Computed values

monoclinic AlNbO4 (C2/m), +2% biaxial strain in the (001) plane, other dimensions held / PBEsol / lowest Γ-point phonon frequency excluding acoustic modes (imaginary reported as negative): 109.2 cm⁻¹ / mean electronic dielectric constant ε_∞: 4.210 / long-wavelength refractive index n_∞ averaged over polarisation directions: 2.052
Zr4AgGa (I422), -2.4% uniaxial strain along [100] / HISS / DOS within ~0.2 eV of E_F: 0.831 states/eV per atom
La4C4SO3 (Cm, #8) / PBEsol (remark: doubtful: the cell and its end members may not have kept one structure) / mixing enthalpy with respect to C2/m LaCO and C2/m LaCS: 96.13 meV/atom
K2Cs2RbF5 (C2/m, #12) / r2SCAN+rVV10 / formation enthalpy: -2.92 eV/atom
SnSi2Ge2 (Cm, #8), pressure: 0.5 GPa / PBEsol / cell volume per atom: 23.5 Å3/atom
Zr4CN3 (I4/mmm, #139) / PET-OMat-S (machine-learned potential) / lowest Γ-point phonon frequency excluding acoustic modes (imaginary reported as negative): 157.8 cm⁻¹
AlRbAsH (P3m1, #156) / GW (G0W0 from HSE06) / calculated smallest valence-to-conduction band gap at the same k-point: 3.572 eV
TiHf2N (Immm, #71) / PBEsol / polycrystalline shear wave velocity: 2.788 km s⁻¹ / elastic Debye temperature θ_D: 367.9 K